Computed values

| crystal | method | remark | grain boundary energy [J/m2] |
|---|---|---|---|
| Al (fcc) Σ=3 asymmetric tilt boundary, GB planes (11 11 -7)/(-1 -1 17), rotation axis [1-10] | PBEsol | the same calculation in r2SCAN missed its lab check; a lower structure may exist | 0.387 |
| Σ79 (10 7 3)[-111] symmetric tilt grain boundary in fcc Cu | PBEsol | the same calculation in r2SCAN missed its lab check | 1.024 |
| the Σ37 (610)[001] symmetric tilt grain boundary in fcc Rh | PBEsol | the same calculation in r2SCAN missed its lab check | 1.714 |